DFT results

crystal, space group, system, theory, remark, bulk resistivity at room temperature [micro-ohm cm]
WPdP₂, P6₃/mmc, -, GGA-PBEsol, -, 50.5
ZnRh₄Mg₂Si, P4/mmm, -, GGA-PBEsol, -, 4.8
Ta₄GeSi, I422, with the lattice vectors of Hf₄GeSi, GGA-PBEsol, -, 79.7
L21 AlCu₂Ti, -, -, GGA-PBEsol, -, 16.4
CdTi4SnC2, P-6m2, -, r²SCAN, -, 16.9
CuAg₂SiS₄, I4̄, -, r²SCAN, doubtful, 178.3
W5Nb3, P-4m2, -, GGA-PBEsol, -, 46.4
Ru₂SrGe₂, I4/mmm, -, GGA-PBEsol, -, 29.1
Zn₃Ti₄, P6/mmm, -, GGA-PBEsol, doubtful, 50.5
YLaH₄, P4/mmm, 1/1 SL, r²SCAN, -, 24.7
EuGe2-type barium disilicide, -, at p = 4 GPa, r²SCAN, -, 25.7
ScHf3N4, Pm-3m, -, GGA-PBEsol, -, 10.1
Y₂SbTe, P4/mmm, with the lattice vectors of In₂SbTe, GGA-PBEsol, -, 22.2
SnRuSc₂, P4/mmm, -, GGA-PBEsol, -, 22.1
AuNi₂, Fd3̄m, -, GGA-PBEsol, -, 8.2
Al₂NiMo, Fm3̄m, +2% (001) biaxial strain, GGA-PBEsol, -, 50.9